DFT results

Q: What does r²SCAN+rVV10 give for the reaction O-H* + Ru(tmm)(CO)3 → O-Ru(CO)3(tmm·H)* (Ru(tmm)(CO)3 = tricarbonyl(trimethylenemethane)ruthenium) at a full inhibitor layer of butylphosphonic acid (bound by BuPO3H2 + OH* → PC4H10O3* + H2O; 3.4 per nm²), less one molecule per cell, on amorphous SiO2 surface bearing 4.1 OH groups per nm² (1.45 nm² cell) (remark: not checked against measurements; one patch of a glass that a learned potential made; the slab has a lower form)?
A: The E_TS relative to the separated reactants is 1.06 eV, the reaction barrier from the adsorbed state is 1.76 eV, the inhibitor-induced shift in transition-state energy (inhibited minus uninhibited surface, each at its best site) is 0.89 eV and the energy change of reaction from isolated reactants to adsorbed products is 0.03 eV.

Task: estimate the r²SCAN+rVV10 result for the reaction Hf(NMe2)4 → Hf(NMe2)3* + NMe2* (Hf(NMe2)4 = tetrakis(dimethylamido)hafnium) at a full inhibitor layer of hexanethiol (bound by HexSH → C6H13S* + ½ H2; 5.7 per nm²), less one molecule per cell, on bare Ru(0001) surface (1.57 nm² cell) (remark: not checked against measurements; a structure isn't fully relaxed; from a constrained structure, not a true saddle).
Answer: E_TS relative to the separated reactants 5.76 eV, reaction barrier from the adsorbed state 6.47 eV and inhibitor-induced shift in transition-state energy (inhibited minus uninhibited surface, each at its best site) 8.96 eV